DFT results

When the (10-11) surface of Ta2W2Mo (R-3m) (11.3 Å film) is calculated with DFT (PBEsol), the electronic DOS in a window of about ±0.2 eV centered on the Fermi energy is 0.834 states/eV per atom.
When La8Cd5MgGe2 (I4/mmm, tetragonal) is calculated with SG4, the formation enthalpy is -0.41 eV per atom.
Experimentally, undoped Sc2O3 (cubic, Ia-3) has a band gap of 6.0 eV. When La substituting for Sc (site 3 of 3) in B-type Sc2O3 (C2/m) (1 in 12) is calculated with HSE06 hybrid DFT, the calculated largest eigenvalue gap in the neighborhood of the Fermi level is 5.335 eV and the calculated E_gap (HOMO-LUMO) is 5.335 eV.
When a Sb atom occupying a P lattice site (site 2 of 3) in In6P5As (P-4m2, tetragonal) (1 in every 10 substituted) is calculated with MACE-MPA-0 (machine-learned potential), the energy of substitution is 0.44 eV.